Rb3NiO2 (P42/mnm, No. 136), alternating spin-up and spin-down (001) planes | GGA-PBEsol | density of states within about 0.4 eV of the Fermi level: 0.471 states/eV per atom | largest spin moment on one atom: 0.777 μB | energy relative to the ferromagnetic start: 5.17 meV per Ni atom
BaGa6 (Cmcm, No. 63) | HSEsol | density of states within about 0.4 eV of the Fermi level: 0.270 states/eV per atom
Lu6Se5 (C2/m, No. 12), under biaxial strain of +1.6% in the (001) plane, other dimensions fixed | SOGGA | density of states within about 0.4 eV of the Fermi level: 0.571 states/eV per atom
VPtSe2Te2 (Cm, No. 8), ++− spin pattern | r2SCAN+D3(BJ) | density of states within about 0.4 eV of the Fermi level: 0.358 states/eV per atom | spin polarisation near the Fermi level: 9.97 % | largest spin moment on one atom: 1.125 μB | energy relative to the parallel start: 44.67 meV per V atom
La2Pt8NiPd (P-6m2, No. 187) | HISS | density of states within about 0.4 eV of the Fermi level: 0.522 states/eV per atom
Ag3TeSe4 (Cmmm, No. 65), -1% strain applied along the [001] axis | r²SCAN (remark: doubtful) | density of states within about 0.4 eV of the Fermi level: 0.439 states/eV per atom
ordered Hf0.75Ti0.25Te2 (C2/m, No. 12) | r2SCAN+rVV10 | density of states within about 0.4 eV of the Fermi level: 0.304 states/eV per atom
Pt6CoSi7 (P4/mmm, No. 123) | AM05 | density of states within about 0.4 eV of the Fermi level: 0.427 states/eV per atom
NbTa5Mo6 (Immm, No. 71), at p = 6 GPa | HSE | density of states within about 0.4 eV of the Fermi level: 0.606 states/eV per atom
PuCo3 (R-3m), +1.5% biaxial strain in the (0001) plane | LDA (remark: doubtful) | density of states within about 0.4 eV of the Fermi level: 2.098 states/eV per atom | spin polarisation near the Fermi level: 69.22 % | largest spin moment on one atom: 4.514 μB
ordered Mg0.5Zn0.5Pd (P4/mmm, No. 123), P4/mmm-type order, 67% pairs of dissimilar atoms | MS0 (remark: doubtful: the k-mesh, or the interpolation on it, may be too coarse) | density of states within about 0.4 eV of the Fermi level: 0.247 states/eV per atom
ordered PdSe0.5S1.5 (P21, No. 4), (001) biaxial strain, ε = -1.6% | rVV10 | density of states within about 0.4 eV of the Fermi level: 0.156 states/eV per atom | energy relative to the unstrained cell: 3.649 meV/atom | mean in-plane stress, positive in tension: -1.940 GPa
TaTiNbW4Cr (R-3m, No. 166), R-3m-type order, 100% pairs of dissimilar atoms | HSE12s | density of states within about 0.4 eV of the Fermi level: 0.714 states/eV per atom
Ti4Ru2NiAl9 (P4mm, No. 99) | LDA | density of states within about 0.4 eV of the Fermi level: 0.709 states/eV per atom
In6NSb5 (Pmmm) | r²SCAN | density of states within about 0.4 eV of the Fermi level: 0.493 states/eV per atom
Nb2PtAl3 (P63/mmc, No. 194) | LDA | density of states within about 0.4 eV of the Fermi level: 0.434 states/eV per atom
MnCo2Pt8 (C2/m), on the lattice of MnCo2Ni8 | r²SCAN | density of states within about 0.4 eV of the Fermi level: 0.760 states/eV per atom | spin polarisation near the Fermi level: 1.21 % | largest spin moment on one atom: 2.986 μB
KCoAu3C6N6 (P312, No. 149) | vdW-DF2 (remark: doubtful: the run may have ended in a false, metastable or unconverged electronic or spin state) | density of states within about 0.4 eV of the Fermi level: 0.165 states/eV per atom | spin polarisation near the Fermi level: 99.67 % | largest spin moment on one atom: 0.902 μB
VCoGe (Pnma) | MS2 (remark: doubtful: the average over energy may be far from the value at the Fermi level itself, and can even change the other way) | density of states within about 0.4 eV of the Fermi level: 0.710 states/eV per atom
ordered Hf1.5Zr0.5O (C2/m, No. 12) | r2SCAN+D3(BJ) | density of states within about 0.4 eV of the Fermi level: 0.352 states/eV per atom
TiSn3S5Te3 (P3m1, No. 156) | LDA | density of states within about 0.4 eV of the Fermi level: 0.379 states/eV per atom
Pt6Mn5Fe (C2/m, No. 12) | HSE (remark: not the ground state) | density of states within about 0.4 eV of the Fermi level: 0.306 states/eV per atom | spin polarisation near the Fermi level: -17.92 % | largest spin moment on one atom: 4.250 μB
Hf2ZrTaS8 (P3m1, No. 156), at p = 8 GPa | r2SCAN+rVV10 | density of states within about 0.4 eV of the Fermi level: 0.224 states/eV per atom
C6H14AgN4O12 (P-1) | rVV10 | density of states within about 0.4 eV of the Fermi level: 0.106 states/eV per atom
ScSe5 (Cmcm, No. 63) | r2SCAN+D3(BJ) | density of states within about 0.4 eV of the Fermi level: 0.352 states/eV per atom
C10H12Cl2AgN4O2 (P-1, No. 2) | r2SCAN+D3(BJ)-ATM (remark: doubtful: the average over energy may be far from the value at the Fermi level itself, and can even change the other way) | density of states within about 0.4 eV of the Fermi level: 0.088 states/eV per atom
Ta5Ga3 (I4/mcm, No. 140), under biaxial strain of +1.6% in the (110) plane, other dimensions fixed | GGA-PBEsol | density of states within about 0.4 eV of the Fermi level: 0.620 states/eV per atom | energy relative to the unstrained cell: 11.37 meV/atom | mean in-plane stress, positive in tension: 6.801 GPa
C10H10CuN2S8 (P-1, No. 2) | optB88-vdW | density of states within about 0.4 eV of the Fermi level: 0.168 states/eV per atom
CuGeO3 (P21/c), +3% biaxial strain in the (001) plane | GGA-PBEsol | density of states within about 0.4 eV of the Fermi level: 0.479 states/eV per atom | energy relative to the unstrained cell: 10.72 meV/atom | mean in-plane stress, positive in tension: 5.465 GPa
Pb5Se6 (C2/m, No. 12), in the unit cell of Sn5Se6 | r²SCAN | density of states within about 0.4 eV of the Fermi level: 0.490 states/eV per atom
FeBi2 (I4/mcm, No. 140), FM configuration | LDA | density of states within about 0.4 eV of the Fermi level: 0.940 states/eV per atom | spin polarisation near the Fermi level: -63.97 % | largest spin moment on one atom: 2.432 μB
Y3Co3Sn (Cmcm) | HSE (remark: doubtful: the cell isn't fully relaxed) | density of states within about 0.4 eV of the Fermi level: 0.468 states/eV per atom | spin polarisation near the Fermi level: -19.72 % | largest spin moment on one atom: 2.027 μB